Computed values

gaseous phenol⁺, doublet, cation of: phenol by ωB97X-D3(BJ) → bond length r(C-O) 1.306 Å, bond length r(O-H) 0.975 Å, shortest bond distance r(C–C) 1.369 Å, max. bond length d(C-C) 1.440 Å, bond length r(C-H) 1.093 Å